Crystal, Symmetry, System, Method, a-axis length [Å], Lattice parameter c [Å], D_calc [g/cm3], Average nearest-neighbor distance ⟨dNN⟩ [Å], Shortest Al–neighbor distance in the first coordination shell [Å], First-shell Al bond distance (max.) [Å]
Al3NP2, "P63mc, No. 186", under 5 GPa pressure, HSE, 3.550, 17.66, 2.702, 2.097, 1.866, 2.325